First-principles data

formula	symmetry	method	result	measured
Hf3NbC4	Pm-3m	r2SCAN	ρ 11.56 g/cm3; E_compound − E_competing phases 2 meV/atom; E_coh 7.98 eV per atom; total DOS at the Fermi energy 0.19 per eV per atom	-
Ca4IrN3	P21/m, monoclinic	r2SCAN+rVV10	ρ 4.61 g/cm3; E_compound − E_competing phases 19 meV/atom; E_coh 4.75 eV per atom; total DOS at the Fermi energy 0.10 per eV per atom	-
Al2O3	Pbcn	r2SCAN	ρ 4.07 g/cm3; E_compound − E_competing phases 101 meV/atom; E_coh 6.35 eV per atom	Al2O3 (hexagonal, R-3c): cohesive energy = 6.342 eV per atom (0 K); Al2O3 (phase not stated): density = 3.9 g/cm³ (fiber)
ScRh2Al	Fm-3m, cubic	PBEsol	ρ 7.92 g/cm3; total DOS at the Fermi energy 0.12 per eV per atom	-
PdAs	Fm-3m, cubic	PBEsol	ρ 8.82 g/cm3; total DOS at the Fermi energy 0.52 per eV per atom	-
La2IrAs	I41/amd	r2SCAN+rVV10	ρ 8.27 g/cm3; E_compound − E_competing phases 172 meV/atom; E_coh 5.90 eV per atom	-
RbYZnS3	Cmcm, orthorhombic	r2SCAN+rVV10	ρ 3.69 g/cm3; E_compound − E_competing phases 8 meV/atom; E_coh 4.45 eV per atom	-
Al4Ge4Si3As5	P-4m2, tetragonal	r2SCAN	ρ 3.96 g/cm3; E_compound − E_competing phases 76 meV/atom; E_coh 3.89 eV per atom; total DOS at the Fermi energy 0.21 per eV per atom	-
MgGeO3	R3c	r2SCAN+rVV10	ρ 5.13 g/cm3; E_compound − E_competing phases 67 meV/atom; E_coh 5.23 eV per atom	MgGeO3 (ilmenite, R-3): density = 4.97 g/cm³
Li4Cd3ZnP4	P-4m2	r2SCAN	ρ 4.27 g/cm3; E_compound − E_competing phases 10 meV/atom; E_coh 2.63 eV per atom	-
SrLuCu2Sb2	P-3m1	r2SCAN	ρ 7.50 g/cm3; E_compound − E_competing phases 89 meV/atom; E_coh 3.90 eV per atom; total DOS at the Fermi energy 0.38 per eV per atom	-
RbSrLaTi3O9	Cm, monoclinic	r2SCAN	ρ 5.45 g/cm3; E_coh 6.42 eV per atom	-
Ca3Mg2AgPb3	P-6m2, hexagonal	r2SCAN	ρ 5.99 g/cm3; E_coh 2.77 eV per atom; total DOS at the Fermi energy 0.288 per eV per atom	-
LaMnCuGe2	P4/nmm, tetragonal	r2SCAN	ρ 7.06 g/cm3; E_compound − E_competing phases 7 meV/atom; E_coh 4.38 eV per atom; total DOS at the Fermi energy 0.42 per eV per atom	-
SrCa3N2Br2	Pm, monoclinic	r2SCAN	ρ 3.83 g/cm3; E_compound − E_competing phases 13 meV/atom; E_coh 4.13 eV per atom	-
La3RuI3	P21/m, monoclinic	HSE06+D3	ρ 6.23 g/cm3; E_compound − E_competing phases -41 meV/atom	-
PtI3	C2/c, monoclinic	r2SCAN+rVV10	ρ 7.21 g/cm3; E_compound − E_competing phases -4 meV/atom; E_coh 2.80 eV per atom	density = 7.414 g/cm³
Chevrel-phase YMo6S8	-	r2SCAN	ρ 5.60 g/cm3; E_compound − E_competing phases -29 meV/atom; E_coh 5.17 eV per atom; total DOS at the Fermi energy 0.37 per eV per atom	-
GeBrF3	I4mm, tetragonal	rev-vdW-DF2	ρ 3.77 g/cm3; E_compound − E_competing phases 73 meV/atom	-
ThTe	P-6m2	r2SCAN+rVV10	ρ 9.47 g/cm3; E_compound − E_competing phases 30 meV/atom; E_coh 5.68 eV per atom; total DOS at the Fermi energy 0.313 per eV per atom	ThTe (CsCl type, Pm-3m): density = 10.65 g/cm³ (X-ray density)
BiSBr	Pnma, orthorhombic	r2SCAN+rVV10	ρ 6.10 g/cm3; E_compound − E_competing phases 16 meV/atom; E_coh 3.01 eV per atom	density = 6.83 g/cm³ (298 K, X-ray)
CeRuSi	P4/nmm, tetragonal	r2SCAN	ρ 7.31 g/cm3; E_compound − E_competing phases 9 meV/atom; E_coh 5.81 eV per atom; total DOS at the Fermi energy 1.00 per eV per atom	-
PbO	C2/c, monoclinic	r2SCAN+rVV10	ρ 9.75 g/cm3; E_compound − E_competing phases 20 meV/atom; E_coh 4.23 eV per atom	PbO (litharge (tetragonal), P4/nmm): density = 9.35 g/cm³; PbO (phase not stated): cohesive energy = 661.5 kJ/mol (298 K)
MgBe2B2C	I4/mmm	r2SCAN	ρ 2.26 g/cm3; E_compound − E_competing phases 329 meV/atom; E_coh 4.79 eV per atom; total DOS at the Fermi energy 0.21 per eV per atom	-